Crystal  Symmetry  Case  Functional  Remark  Result
PbPd2Sc2  P4/mbm  -3% (110) biaxial strain  HSE06  -  energy relative to the unstrained cell 18.14 meV/atom; mean in-plane stress, positive in tension -5.331 GPa
Cu4Ag3Rh  P2/m  ε_biax = +2.4% in the (001) plane, all other strains zero  PET-OMAD-S (machine-learned potential)  -  energy relative to the unstrained cell 15.68 meV/atom; mean in-plane stress, positive in tension 7.086 GPa
PbFI  -  freestanding sheet, +2% in-plane uniaxial strain perpendicular to the shortest lattice vector  LDA  -  energy relative to the unstrained cell 1.687 meV/atom; uniaxial stress, positive in tension 0.947 N/m
Hg4SSeTe2  I-4  +2.4% (100) biaxial strain  PBEsol  -  energy relative to the unstrained cell 3.807 meV/atom; mean in-plane stress, positive in tension 0.872 GPa
Sn3Se4  C2/m  -3% (001) biaxial strain  MACE-MPA-0 (machine-learned potential)  -  energy relative to the unstrained cell 8.417 meV/atom; mean in-plane stress, positive in tension -1.524 GPa
NbCs3O4  Imm2  ε_biax = +1.5% in the (001) plane, all other strains zero  PET-OMAD-S (machine-learned potential)  -  energy relative to the unstrained cell 1.637 meV/atom; mean in-plane stress, positive in tension 0.664 GPa
NiPt2Co3Pd2  I-4m2  -0.75% (100) biaxial strain  r2SCAN  doubtful  energy relative to the unstrained cell -7.427 meV/atom
stannite Cu2ZnSiTe4  I-42m  +2.4% biaxial strain in the (001) plane, other dimensions held  optB88-vdW  -  energy relative to the unstrained cell 10.94 meV/atom; mean in-plane stress, positive in tension 2.324 GPa
SnRh2U2  P4/mbm  +4.5% (001) biaxial strain  PET-OMat-S (machine-learned potential)  -  energy relative to the unstrained cell 31.29 meV/atom; mean in-plane stress, positive in tension 5.444 GPa
In3ZnCo8Mn4  Pm-3m  ε_biax = +1% in the (110) plane, all other strains zero  PET-OMat-S (machine-learned potential)  -  energy relative to the unstrained cell 2.478 meV/atom; mean in-plane stress, positive in tension 3.054 GPa
AgRhP2O8  C2/m  ε_biax = +3% in the (001) plane, all other strains zero  PBEsol  doubtful  energy relative to the unstrained cell 13.60 meV/atom; mean in-plane stress, positive in tension 6.259 GPa
D023 MnPd3  I4/mmm  -1% biaxial strain in the (100) plane  CHGNet 0.3.0 (machine-learned potential)  -  energy relative to the unstrained cell 0.619 meV/atom; mean in-plane stress, positive in tension -0.618 GPa
TiAgCu3Te4  I222  ε_biax = -2.4% in the (001) plane, all other strains zero  r2SCAN  -  energy relative to the unstrained cell 11.56 meV/atom; mean in-plane stress, positive in tension -3.132 GPa
InPd3Ag3Sb  Imm2  -2.4% (010) biaxial strain  PET-OMat-S (machine-learned potential)  -  energy relative to the unstrained cell 11.23 meV/atom; mean in-plane stress, positive in tension -4.415 GPa
cesium hexafluororhenate(IV)  P-3m1  -1.5% (0001) biaxial strain  CHGNet 0.3.0 (machine-learned potential)  -  energy relative to the unstrained cell 0.906 meV/atom; mean in-plane stress, positive in tension -0.501 GPa
In2CoFe4  R-3m  uniaxially strained by +1.5% along [0001], zero transverse strain  PET-OMat-S (machine-learned potential)  -  energy relative to the unstrained cell 1.992 meV/atom; uniaxial stress, positive in tension 2.943 GPa
Nb6MoRu  I4/mmm  +1.2% shear strain between [110] and [001]  PET-OMAD-S (machine-learned potential)  -  energy relative to the unstrained cell 0.329 meV/atom; shear stress 0.520 GPa
Mo2Ta2ZrC5  C2/m  ε_biax = +3% in the (100) plane, all other strains zero  PET-OMat-S (machine-learned potential)  -  energy relative to the unstrained cell 39.39 meV/atom; mean in-plane stress, positive in tension 17.32 GPa
hexagonal LiO  P63/mmc  -1.5% biaxial strain in the (10-10) plane  r2SCAN  -  energy relative to the unstrained cell 2.871 meV/atom; mean in-plane stress, positive in tension -3.170 GPa
nevskite (bismuth monoselenide)  P-3m1  strained +3% in shear between [11-20] and [0001]  r2SCAN+D3(BJ)  -  energy relative to the unstrained cell 1.729 meV/atom; shear stress 0.628 GPa
Ti2ZrHfSi8  Pm  ε_biax = +1.6% in the (100) plane, all other strains zero  SevenNet-l3i5 (machine-learned potential)  -  energy relative to the unstrained cell 7.194 meV/atom; mean in-plane stress, positive in tension 4.474 GPa
W2SSe2Te  P3m1  +1.6% biaxial strain in the (0001) plane  r2SCAN+D3(BJ)  -  energy relative to the unstrained cell 7.546 meV/atom; mean in-plane stress, positive in tension 3.558 GPa
HFeOSe  Pm  -1% (010) biaxial strain  PET-OMat-S (machine-learned potential)  doubtful: it relaxed to a cell whose proportions differ from the given one's by over 8%  energy relative to the unstrained cell 0.441 meV/atom; mean in-plane stress, positive in tension -0.476 GPa
Ga3AlMg4Ba4  I4mm  uniaxial [110] strain of -0.75%  PBEsol  -  energy relative to the unstrained cell 0.107 meV/atom; uniaxial stress, positive in tension -0.164 GPa
lanthana  Pnma  -1% (100) biaxial strain  PET-OMat-S+D3(BJ) (machine-learned potential)  -  energy relative to the unstrained cell 1.843 meV/atom; mean in-plane stress, positive in tension -1.950 GPa
C7H9NO2Se  P1  uniaxially strained by +2.4% along [001], zero transverse strain  rVV10  doubtful: the cell isn't fully relaxed  energy relative to the unstrained cell 0.607 meV/atom; uniaxial stress, positive in tension 0.794 GPa
In4Ag5Ni  C2/m  +2.4% (001) biaxial strain  HSE06  doubtful  energy relative to the unstrained cell 6.035 meV/atom
Ga2Ba3Ge2  Immm  -1.2% (001) biaxial strain  MACE-MPA-0 (machine-learned potential)  -  energy relative to the unstrained cell 1.906 meV/atom; mean in-plane stress, positive in tension -0.823 GPa
AlCu4  P2_13  +3% (001) biaxial strain  EAM (force field)  -  energy relative to the unstrained cell 10.19 meV/atom; mean in-plane stress, positive in tension 4.303 GPa
MgSr2H6  P-3m1  uniaxial [11-20] strain of -1%  mBEEF  -  energy relative to the unstrained cell 0.407 meV/atom; uniaxial stress, positive in tension -0.851 GPa
SrPd5Ga2  Immm  -2.4% biaxial strain in the (100) plane  SevenNet-0 (machine-learned potential)  -  energy relative to the unstrained cell 9.308 meV/atom; mean in-plane stress, positive in tension -3.556 GPa
Ga3Rh4Zr  R-3m  +1% (0001) biaxial strain  PET-MAD-S 1.6 (machine-learned potential)  -  energy relative to the unstrained cell 2.357 meV/atom; mean in-plane stress, positive in tension 2.565 GPa